Simulation summary

HfO₂(001) (monoclinic, clean surface), surface Hf atom (bonded to 5 O, and to F and C of the adsorbate; 1.4 Å below the adsorbate-free surface's top heavy atom) beside reacted hexafluorobutadiene (split into C4F4 (on Hf and O) and 2 × F (on Hf)), θ = 0.95 nm⁻² by HSE06 ΔSCF on r2SCAN+rVV10 geometries (remark: its lab check passed, but had no case like this; the surface is metastable, as it has a lower form; other products may be lower; less sure for a transition metal in a compound) -> Hf 4f7/2 core-level shift with respect to the substrate line 0.30 eV
Q³ α-cristobalite SiO₂(101) surface (4.9 SiOH nm⁻²), band of the O-H stretch of weakly hydrogen-bonded OH bonded to Si (2 modes per cell) at the reacting site after the step O-HfCl3* + O → O-HfOCl2* + Cl (earlier: HfCl4 binds at O-H and loses Cl as HCl), slab model with a cell area of 1.6 nm² by rev-vdW-DF2 (remark: the product may have lower forms) -> mean length of the bonds involved in the stretch 0.976 Å
Br-doped 2H-WSe₂ (P63/mmc, 6.25% of Se sites substituted, 2.0×10²¹ cm⁻³), layered bulk, neutral dopants in a periodic supercell, undoped r2SCAN+rVV10 lattice parameters, without SOC by r2SCAN on r2SCAN+rVV10 geometries (remark: not checked against measurements) -> free-electron-to-donor ratio n/ND 1
SiO₂ on (11̄00) GaN, N atom (bonded to 1 Si at 1.76 Å and 3 Ga at 1.93 to 2.00 Å; 2.0 Å from the defect's centre; 0.9 Å into the GaN from the interface) at a Ga dangling bond (backed by three N) (charge 0; spin moment 1 μB; 0.7 Å into the GaN from the interface) in a stack by HSE06 ΔSCF (remark: atoms' shifts narrowly missed their lab check; one small model of the interface; the mean of any spin-split line) -> change in the same atom's N 1s binding energy on introducing the defect -0.05 eV
P21/c monoclinic ZrO₂ with cation-site Sc (3.12%) and anion-site H (1.56%), 0 GPa, Zr₃₁ScO₆₃H quasirandom supercell, single configuration by HSE06 (remark: not checked against measurements) -> calculated energy gap (counting any defect levels) 5.34 eV
amorphous indium gallium zinc oxide with an atomic ratio of In:Ga:Zn = 2:3:1, Ga atom (bonded to 5 O; 3.31 Å from the defect) at interstitial H (charge +1; as a hydroxyl; nearest metals Ga at 2.3 Å, Ga at 2.5 Å, Ga at 2.5 Å, Ga at 2.9 Å and Zn at 3.0 Å) by LAK on r2SCAN geometries (remark: such values missed their lab check; a learned potential made the glass; includes a lasting rearrangement of the glass) -> ⁷¹Ga NMR quadrupolar coupling parameter C_Q -14.7 MHz
Si [Fd-3m], interstitial Be at the perfect 60° dislocation, Burgers vector 1/2⟨110⟩, line along ⟨110⟩, glide plane (111), core structure: glide set, with a 5/7 ring and its core atoms paired along the line, one defect per 15.4 Å of line by HSE06 on r2SCAN geometries (remark: the same calculation in r2SCAN missed its lab check) -> binding energy to the dislocation (positive = attractive) at a Fermi level 0.23 eV above the VBM 0.86 eV, binding energy to the dislocation (positive = attractive) at a Fermi level 0.73 eV above the VBM 1.54 eV
SrTiO₃(001) (tetragonal, SrO-terminated), bare before adsorption of 0.8 HCl per nm², in-plane supercell area: 1.21 nm2 by r2SCAN+rVV10 -> ⟨q_Bader⟩, added Cl, CN_Sr = 2 -0.83 e, average Cl–Sr distance for added Cl with 2 bonded Sr neighbours 3.020 Å
β-Si3N4 [P63/m], Sc on Si's site, charge 0, spin 1/2, about Cs symmetry, nucleus: Sc with 4 N at 1.97 to 2.06 Å, part of the defect, 2.06 Å from the atom with the most spin by PBEsol on HSE06 geometries -> net spin within the atom's Voronoi cell -0.004 electrons
zinc-blende GaAs [F-43m], N on As's site next to Se on As's site, charge 0, spin 1/2, about Cs symmetry, nucleus: Ga with 4 As at 2.45 to 2.47 Å, 4.31 Å from the atom with the most spin, mean of 2 alike by PBEsol on HSE06 geometries (remark: this charge is never the stable one; the cell is far too small for this state) -> net spin within the atom's Voronoi cell 0.020 electrons
C (carbon) [Fd3̄m], Si–B complex (Si(C)–B(C)), S = 1/2 center, net charge 0, symmetry ~C3v by HSE06 -> net spin magnetization summed over all B sites 0.31 electrons, net spin magnetization summed over all C sites 0.50 electrons, net spin magnetization summed over all Si sites 0.19 electrons
AlAs (aluminum arsenide), Re dopant on an Al site (Re(Al)) by DD-RSH-CAM -> ZPL (e⁻ capture at q = +1) 1.44 eV, reorganisation energy λ for electron capture by a centre of charge +1 0.11 eV, luminescence peak if a centre of charge +1 captures an electron radiatively 1.34 eV, 300 K emission peak width (FWHM) for capture of a CBM electron by the +1 charge state 0.17 eV
reaction Al(CH3CH(CH2)CH3)3I* + Cu* → Al(CH3CH(CH2)CH3)2I* + Cu(CH3CH(CH2)CH3)* on Al/Cu-terminated θ-CuAl2(101) by harmonic transition-state theory on RPBE//rev-vdW-DF2 -> log10 of the forward rate constant in s⁻¹ at 200 °C, per site at unit coverages 2.3, log10 of the forward rate constant in s⁻¹ at 300 °C, per site at unit coverages 4.1, log10 of the forward rate constant in s⁻¹ at 400 °C, per site at unit coverages 5.3
a shorted capacitor of monoclinic (P21/c) Hf0.5Zr0.5O2 (001) between Ta-ended TaN(111) electrodes, 8 cation planes thick, ordered alloy, clamped to the polar phase's lattice, twofold axis a along the polar phase's long axis, rock-salt TaN strained to fit the film, abrupt single-domain model by spin-polarized r2SCAN+rVV10 on geometries relaxed without spin (remark: not checked against measurements; an electrode reconstructed in the reference capacitor) -> energy measured from that of the same MIM capacitor with a polar film -21 meV per formula unit
bilayer with ZrS₂ below and HfSSe above, AbC BaC stacking, HfSSe layered S-Hf-Se from the bottom, atomic planes listed from the bottom, A/B/C for anions, layers strained to share one in-plane unit cell by r2SCAN+rVV10 (remark: not checked against measurements) -> total energy minus that of the AbC AcB-stacked structure 1.09 meV per unit cell, perpendicular distance between facing atomic planes of neighbouring layers 3.084 Å, electrostatic potential of the top vacuum region relative to the bottom one -52.1 mV, interlayer shear phonon frequency with the layers treated as rigid 14.4 cm⁻¹, rigid-layer compressional mode frequency 33.7 cm⁻¹, interlayer charge transfer (electrons moved from the lower to the upper layer) -0.07 ×10¹² cm⁻²
TiC (titanium carbide) [Fm3̄m], Rh at an interstitial site (Rhᵢ) by RPBE on r2SCAN geometries (remark: not checked against measurements; it pushes an atom of C off its site) -> Rh defect formation energy (reference: elemental bulk Rh) 6.48 eV
monoclinic zirconia [P2₁/c], vacancy–Ca complex (V(O)–Ca(Zr)), net charge 0, at the O lattice position having 3 Zr atoms 2.05 to 2.16 Å away by r²SCAN (remark: such values missed their lab check) -> initial-state ΔBE(O 1s) vs. defect-free crystal (single atom at r = 2.2 Å from defect center) -0.17 eV, initial-state ΔBE(O 1s) vs. defect-free crystal (single atom at r = 2.3 Å from defect center) -0.59 eV, oxygen 1s initial-state core-level shift (CLS) in binding energy with respect to the pristine crystal, for the one atom with the lower value among 2 inequivalent types 2.5 Å from the center of the defect -0.41 eV, initial-state O 1s core-level shift (CLS, binding-energy scale) from pristine bulk for one atom in the shell 2.5 Å from the defect center, higher in value of the shell's 2 site classes -0.30 eV, initial-state ΔBE(O 1s) vs. defect-free crystal (single atom at r = 2.8 Å from defect center) 0.29 eV, oxygen 1s initial-state core-level shift (CLS) in binding energy with respect to the pristine crystal, for the one atom with the lower value among 2 inequivalent types 3.1 Å from the center of the defect 0.04 eV
chlorine substituting for oxygen in amorphous indium gallium zinc oxide (In:Ga:Zn = 1:3:2), O site originally coordinated by Ga (1.82 Å) and three Zn (1.99, 2.00 and 2.02 Å) by HSE06 (remark: a learned potential made the glass; not checked against measurements; one site in one model) -> Fermi level, counted upwards from the conduction band minimum, at which the ion takes two electrons and parts into a neutral O vacancy and a distant ion (charge +1) -0.08 eV
zinc- and zirconium-codoped wurtzite AlN, with 8.33% and 8.33% of cation sites occupied, respectively, film orientation (0001), -2% biaxial strain, single quasi-random Al₄₀Zn₄Zr₄N₄₈ supercell, lowest unconstrained path located for switching 48 formula units by r2SCAN+rVV10 -> V/N_cation at the transition state 21.59 Å^3, c/a (TS) 1.671, calculated energy gap (at the transition state) 2.66 eV
gaseous Cu(OMe)2, name: dimethoxocopper by binary-encounter-Bethe (BEB) theory on Hartree-Fock orbitals with an ωB97M-V threshold (remark: not checked against measurements; its ionization threshold is unsure) -> total electron-impact ionization cross section at 10 eV 0.0558 Å², total electron-impact ionization cross section at 12 eV 0.252 Å², total electron-impact ionization cross section at 15 eV 1.10 Å²
2H-WS₂ (P63/mmc) with a substitutional Ti_W density of 7.7×10²⁰ cm⁻³ (4.17% of the W sublattice), layered bulk, neutral dopants in a periodic supercell, undoped r2SCAN+rVV10 lattice parameters, without SOC by LAK on r2SCAN+rVV10 geometries (remark: not checked against measurements; its carriers just fill a band of the ordered array, and might be free in a random alloy) -> calculated change in Eg with doping (host-like valence edge to host-like conduction edge) -0.110 eV
Hf₀.₅Zr₀.₅O₂ + 6.25 at.% Sr (cation basis), orthorhombic Pbca, antipolar, with 3.12% of O sites empty to balance the dopant charge, polar-phase (111) in-plane lattice, ε∥ = -2%, this phase in its lowest-energy epitaxial orientation, single quasirandom Hf₁₅Zr₁₅Sr₂O₆₂ supercell by LDA (remark: not checked against measurements) -> ΔE relative to the polar Pca2_1 film -27.7 meV per formula unit
GeO2 on Ge(001), Ge dangling bond (backed by two Ge and one O) (charge -1; 0.3 Å into the Ge from the interface; nearest its centre are Ge at 0.0 Å, O at 1.8 Å and Ge at 2.6 Å) in a stack by PBEsol on HSE06 geometries (remark: atoms' shifts narrowly missed their lab check; one small model of the interface) -> initial-state contribution to the defect-induced Ge 2p binding-energy shift of an atom 3.5 Å from the defect's center -0.28 eV, initial-state contribution to the defect-induced O 1s binding-energy shift of an atom 3.6 Å from the defect's center -0.12 eV, initial-state contribution to the defect-induced Ge 2p binding-energy shift of an atom 3.6 Å from the defect's center -0.12 eV, initial-state contribution to the defect-induced O 1s binding-energy shift of an atom 3.9 Å from the defect's center -0.20 eV, initial-state contribution to the defect-induced Ge 2p binding-energy shift of an atom 4.0 Å from the defect's center -0.29 eV, initial-state contribution to the defect-induced Ge 2p binding-energy shift of an atom 4.1 Å from the defect's center -0.09 eV
CoSi2 [Fm-3m], fluorite-type structure, in tension along [211], other stresses relaxed by r²SCAN (remark: past the first instability in r2SCAN) -> volume change at 17.5% tensile strain 6.8 %, volume change at 20% tensile strain 8.3 %, volume change at 22.5% tensile strain 9.6 %, volume change at 25% tensile strain 10.6 %, volume change at 26.2% tensile strain 11.1 %, volume change at 27.5% tensile strain 11.0 %